crystal & symmetry & case & method & remark & result \\
\hline
Ga1 In1 O4 Zn1 & P2/m, #10 & S substitutional on O (SO), with an ordered cation distribution, O site with local environment 1 Ga + 3 In, mean neighbour distance 2.15 Å, net spin moment 1 μB when the charge is +1 and 0 μB when it is 0, in a metastable geometry when it is +1 & HISS & one charge is never the lowest (negative U); this method missed its lab check & donor level (+1/0) above E$_v$ 0.89 eV; donor level (+1/0) below E$_c$ 3.16 eV \\
a-SiO$_2$ slab with 4.1 surface OH per nm² & - & reaction O-H* + MoOCl4 → O-MoOCl3* + HCl at a full inhibitor layer of bis(dimethylamino)dimethylsilane (bound by SiMe2(NMe2)2 + H* → SiC4H12N* + C2H7N; 2.1 per nm²), less one molecule per cell,, 1.45 nm² slab cell, gas phase at 10 Pa & transition-state theory on optB88-vdW//r2SCAN+rVV10 & not checked against measurements; one patch of a glass that a learned potential made; the adsorbed precursor is ionized, so this holds only at about one per cell; the reference layer relaxed to a lower form; the slab has a lower form; with estimated vibrations & log10 of the net turnover frequency in s⁻¹ at 250 °C, neglecting competing reactions -0.6; log10 of the net turnover frequency in s⁻¹ at 400 °C, neglecting competing reactions -0.5; log10 of the net turnover frequency in s⁻¹ at 550 °C, neglecting competing reactions -0.3 \\